First-principles data

[rMS-RPBEl] TiCoGa2, thin film exposing the (001) face, about 9 Å thick (on the ordered crystal's own axes): E_vac − EF = 4.16 eV
[PBEsol] Ba2TaS2Se2 [I4/mmm], (001) surface, 16.1 Å film: E_vac − EF = 3.35 eV
[PBEsol] Au2Zn3 [Fdd2], (100) facet, 6.9 Å film: E_vac − EF = 4.73 eV
[r2SCAN] PdNiP, thin film exposing the (100) face, about 14 Å thick (on the ordered crystal's own axes), with Mn for the outermost Ni: E_vac − EF = 4.59 eV
[HSE06] Nb8Pt, (110) film, about 14 Å thick, with Ti for the outermost Nb: E_vac − EF = 4.51 eV
[r2SCAN] LaZnAs2, thin film exposing the (100) face, about 8 Å thick (on the ordered crystal's own axes), with Ag for the outermost Zn: E_vac − EF = 3.62 eV
[HSE06] SrLa5Ag6, (010) film, about 8 Å thick ({110} on the underlying cubic axes), with Cu for the outermost Ag: E_vac − EF = 2.72 eV
[PBEsol] MnCo5Ga2 [I4/mmm], (100) facet, 4.0 Å film: E_vac − EF = 4.74 eV